Relaxed structures from a DFT study of W at the Σ3 (112)[1-10] symmetric tilt grain boundary in fcc Rh

They can include metastable forms and reference structures, such as a clean host or a free molecule. Learned potentials proposed many of the starting structures, and made any amorphous part.

A bicrystal and its third vector (Rh127W), relaxed in r2SCAN:
128
Lattice="5.3749 6.5829 -0.0033 -5.3749 6.5829 -0.0033 0 -0.0125 25.2476" pbc="T T T"
Rh 0.671 1.578 0.532
Rh -2.017 8.161 0.532
Rh 0.671 8.16 0.532
Rh 3.358 8.16 0.536
Rh -3.36 6.032 1.353
Rh -0.674 6.032 1.353
Rh 2.015 6.029 1.352
Rh 4.702 6.029 1.355
Rh -2.017 3.81 1.972
Rh 0.671 3.809 1.967
Rh -2.017 10.389 1.966
Rh 0.67 10.392 1.967
Rh -0.674 1.638 2.815
Rh -3.36 8.223 2.81
Rh -0.674 8.223 2.813
Rh 2.015 8.221 2.811
Rh 0.668 6.018 3.648
Rh -4.702 6.018 3.651
Rh -2.017 6.023 3.653
Rh 3.358 6.024 3.655
Rh -0.675 3.832 4.333
Rh 2.015 3.829 4.336
Rh -0.673 10.412 4.336
Rh 2.016 10.414 4.33
Rh 0.663 1.647 5.131
Rh 0.679 8.23 5.131
Rh -2.017 8.228 5.153
Rh 3.358 8.225 5.15
Rh -3.357 6.036 5.963
Rh -0.676 6.036 5.963
Rh 2.01 6.035 5.964
Rh 4.706 6.035 5.967
Rh -2.017 3.809 6.659
Rh 0.669 3.834 6.664
Rh -2.017 10.408 6.666
Rh 0.673 10.417 6.664
Rh -0.671 1.64 7.479
Rh -3.349 8.221 7.488
Rh -0.684 8.221 7.492
Rh 2.012 8.223 7.475
Rh 3.358 6.038 8.301
Rh -4.694 6.053 8.286
Rh -2.017 6.055 8.315
Rh 0.661 6.053 8.283
Rh -0.672 3.849 8.976
Rh 2.022 3.831 8.978
Rh -0.68 10.414 8.978
Rh 2.013 10.432 8.972
Rh 0.692 1.648 9.812
W -2.017 8.219 9.849
Rh 0.649 8.231 9.812
Rh 3.358 8.228 9.814
Rh -3.353 6.07 10.652
Rh -0.68 6.07 10.652
Rh 2.007 6.065 10.651
Rh 4.709 6.065 10.654
Rh -2.017 10.444 11.248
Rh -2.017 3.831 11.265
Rh 0.678 3.823 11.276
Rh 0.663 10.405 11.276
Rh -0.673 1.707 12.1
Rh -3.364 8.326 12.103
Rh -0.669 8.326 12.106
Rh 2.015 8.29 12.096
Rh -3.359 4.973 13.16
Rh -0.675 4.973 13.16
Rh 2.015 4.968 13.164
Rh -0.673 11.551 13.164
Rh -4.709 7.095 13.969
Rh -2.017 7.108 13.957
Rh 0.676 7.095 13.972
Rh 3.358 7.1 13.965
Rh -0.672 2.741 14.604
Rh 2.013 2.743 14.62
Rh -0.672 9.326 14.62
Rh 2.014 9.324 14.6
Rh -2.017 4.913 15.444
Rh 0.666 4.907 15.449
Rh 3.358 4.911 15.448
Rh 0.676 11.49 15.449
Rh -3.359 7.114 16.264
Rh -0.674 7.114 16.267
Rh 2.014 7.112 16.268
Rh 4.702 7.112 16.268
Rh -2.017 2.721 16.967
Rh 0.67 2.72 16.966
Rh -2.017 9.303 16.975
Rh 0.672 9.303 16.966
Rh -3.36 4.908 17.78
Rh -0.673 4.908 17.78
Rh 2.014 4.908 17.779
Rh -0.673 11.491 17.779
Rh -4.704 7.102 18.577
Rh -2.017 7.1 18.582
Rh 0.671 7.102 18.58
Rh 3.358 7.102 18.579
Rh -0.674 2.722 19.298
Rh 2.014 2.721 19.296
Rh -0.673 9.304 19.296
Rh 2.016 9.304 19.295
Rh -2.017 4.915 20.1
Rh 0.67 4.916 20.099
Rh 3.358 4.916 20.101
Rh 0.671 11.499 20.099
Rh -3.36 7.102 20.908
Rh -0.673 7.102 20.912
Rh 2.014 7.102 20.911
Rh 4.702 7.102 20.911
Rh -2.017 2.709 21.609
Rh 0.67 2.709 21.605
Rh -2.017 9.292 21.604
Rh 0.672 9.292 21.604
Rh -3.361 4.912 22.435
Rh -0.673 4.912 22.435
Rh 2.015 4.912 22.431
Rh -0.673 11.495 22.431
Rh -4.704 7.081 23.271
Rh -2.017 7.081 23.275
Rh 0.671 7.081 23.274
Rh 3.358 7.082 23.275
Rh -0.672 2.721 23.907
Rh 2.014 2.721 23.903
Rh -0.673 9.304 23.903
Rh 2.014 9.303 23.904
Rh -2.017 4.85 24.718
Rh 0.67 4.852 24.713
Rh 3.358 4.851 24.717
Rh 0.671 11.435 24.713

A bicrystal and its third vector (Rh63W), relaxed in r2SCAN:
64
Lattice="5.3749 0 0 2.6874 6.5829 -0.0063 -0.0001 -0.0243 25.2523" pbc="T T T"
Rh 0.672 1.571 0.532
Rh 3.359 1.575 0.532
Rh 4.703 6.027 1.353
Rh 7.391 6.027 1.353
Rh 3.359 3.808 1.964
Rh 6.047 3.804 1.96
Rh 2.014 1.636 2.807
Rh 4.705 1.636 2.807
Rh 6.047 6.021 3.648
Rh 3.359 6.02 3.655
Rh 2.014 3.829 4.328
Rh 4.705 3.829 4.328
Rh 3.359 1.646 5.113
Rh 6.047 1.646 5.155
Rh 4.703 6.039 5.969
Rh 7.391 6.039 5.969
Rh 3.359 3.81 6.646
Rh 6.047 3.839 6.663
Rh 2.011 1.644 7.497
Rh 4.708 1.644 7.496
Rh 6.047 6.033 8.29
Rh 3.359 6.094 8.309
Rh 2.008 3.837 8.972
Rh 4.711 3.837 8.972
Rh 3.36 1.666 9.815
W 0.672 1.635 9.868
Rh 4.699 6.087 10.65
Rh 7.395 6.087 10.65
Rh 6.047 3.836 11.248
Rh 3.359 3.866 11.26
Rh 2.023 1.754 12.11
Rh 4.697 1.754 12.11
Rh 4.704 4.952 13.169
Rh 7.39 4.952 13.169
Rh 0.672 0.507 13.957
Rh 3.359 0.495 13.96
Rh 2.02 2.726 14.63
Rh 4.699 2.726 14.63
Rh 3.359 4.899 15.457
Rh 6.047 4.889 15.451
Rh 2.016 0.514 16.265
Rh 4.703 0.514 16.265
Rh 3.359 2.704 16.973
Rh 6.047 2.704 16.982
Rh 2.016 4.893 17.785
Rh 4.703 4.893 17.785
Rh 0.672 0.502 18.585
Rh 3.359 0.504 18.58
Rh 2.016 2.704 19.303
Rh 4.703 2.704 19.302
Rh 3.359 4.898 20.104
Rh 6.047 4.9 20.103
Rh 2.016 0.502 20.914
Rh 4.703 0.502 20.914
Rh 3.359 2.691 21.612
Rh 6.047 2.693 21.612
Rh 2.016 4.894 22.437
Rh 4.703 4.894 22.437
Rh 0.672 0.481 23.275
Rh 3.36 0.481 23.278
Rh 2.016 2.702 23.91
Rh 4.702 2.702 23.91
Rh 3.359 4.834 24.718
Rh 6.047 4.831 24.717
